Computed values

| compound | case | method | remark | molecular adsorption energy (negative if bound) [eV] |
|---|---|---|---|---|
| non-crystalline SiO2 with 4.1 surface OH groups per square nanometer | HfCl4 adsorbed on a full inhibitor layer of HCOOH (bound by HCOOH + OH* → CHO2* + H2O; 4.1 per nm²), less one molecule per cell,, slab cell with a surface area of 1.45 nm² | optB88-vdW//r²SCAN+rVV10 | not checked against measurements; one patch of a glass that a learned potential made; the slab has a lower form | -1.05 |